First-principles data

HSE12s predicts that a neutral hafnium vacancy (site 3 of 3) in Hf₆C₅ in R3̄m, rhombohedral (33-atom simulation cell) has a near-Fermi-level density of states (DOS, window half-width ≈ 0.4 eV) of 0.277 states/eV per atom.
GGA-PBEsol gives WMoSi4C6 in P3m1 a near-Fermi-level density of states (DOS, window half-width ≈ 0.4 eV) of 0.321 states/eV per atom.
DFT-LDA gives Ca₆NiAs₂ in P6̄2m, hexagonal a near-Fermi-level density of states (DOS, window half-width ≈ 0.4 eV) of 0.555 states/eV per atom.
r2SCAN meta-GGA gives germanium-site tungsten in Hf₅Ge₃ in P6₃/mcm, hexagonal (1-in-12 replacement) a near-Fermi-level density of states (DOS, window half-width ≈ 0.4 eV) of 0.523 states/eV per atom.